DFT results

According to GGA-PBE, CuInC₂O₆ (space group R3̄, #148) ((0001) in-plane biaxial strain of +2.25%) has a lattice parameter along the a axis of 4.959 Å, a unit-cell edge length c of 15.70 Å, a density of 4.447 g cm⁻³, a nearest-neighbor distance averaged over all atoms of 1.494 Å, a minimum distance from In to its nearest neighbors of 2.217 Å and a longest In bond length in the first coordination shell of 2.217 Å.
At the GGA-PBE level, ordered PbSe₀.₅Te₀.₅ (space group R3̄m, #166) shows a lattice parameter along the a axis of 4.510 Å, a unit-cell edge length c of 22.10 Å, a density of 7.947 g cm⁻³, a nearest-neighbor distance averaged over all atoms of 3.157 Å, a minimum distance from Se to its nearest neighbors of 3.123 Å and a longest Se bond length in the first coordination shell of 3.123 Å.